A Zn atom (bonded to 4 O at 1.94 to 2.04 Å) in low-density non-crystalline InGaZnO₄ (mass density 5.24 g/cm³) (quenched structure 2, no defects) was studied in r2SCAN with semicore states (remark: such values missed their lab check; a learned potential made the glass; the sign means little, as η is near 1), where its ⁶⁷Zn quadrupole coupling constant (C_Q) equals -13.1 MHz.

Within HSE06 on r2SCAN geometries, a Zn atom (bonded to 3 O; to 4 O without the defect; 2.42 Å from the defect) at interstitial H (charge -1; as a hydroxyl; nearest metals Zn at 2.4 Å, Zn at 2.6 Å, Zn at 2.6 Å, Ga at 2.7 Å and In at 2.7 Å) in amorphous 1:1:4 indium-gallium-zinc oxide (remark: such values missed their lab check; a learned potential made the glass; the structure isn't a minimum in HSE06; it may ionize in a larger cell; metals trap two of the electrons, and in HSE06 such forms are almost never as stable as charge +1) is found to have a ⁶⁷Zn quadrupole coupling constant (C_Q) of 27.6 MHz.

Within HSE06 on r2SCAN geometries, a Zn atom (with a share of the trapped electrons; neighbours O at 1.98, 2.00 and 2.00 Å; nearest metal Ga at 2.33 Å; 4.2 Å from the defect) at interstitial H (charge -1; as a hydroxyl; nearest metals Zn at 2.3 Å, Ga at 2.3 Å, Ga at 2.5 Å, Ga at 3.2 Å and Zn at 3.3 Å) in gallium zinc oxide (amorphous, 1 Ga per 1 Zn) (remark: such values missed their lab check; a learned potential made the glass; it may ionize in a larger cell; metals trap two of the electrons, and in HSE06 such forms are almost never as stable as charge +1; includes a lasting rearrangement of the glass) is found to have a ⁶⁷Zn quadrupole coupling constant (C_Q) of -15.4 MHz and an electric field gradient asymmetry parameter of 0.66.

Within DFT (r2SCAN), a Zn atom (bonded to 4 O; 2.34 Å from the defect) at interstitial H (charge -1; as a hydroxyl; nearest metals Zn at 2.3 Å, Zn at 2.3 Å, Ga at 2.5 Å, Ga at 2.8 Å and In at 3.0 Å) in amorphous 1:1:2 indium-gallium-zinc oxide (remark: such values missed their lab check; a learned potential made the glass; metals trap two of the electrons, and in HSE06 such forms are almost never as stable as charge +1) is found to have a ⁶⁷Zn quadrupole coupling constant (C_Q) of 27.7 MHz and an electric field gradient asymmetry parameter of 0.56.